DFT results

We ran PBE0-D3(BJ)//ωB97X-D3(BJ) on gaseous MoCl(NCMe)2⁺ (quintet, rearranged, cation of: bis(acetonitrile)chloromolybdenum) and found that its electronic energy of the S = 1 state relative to the S = 2 state is 0.39 eV.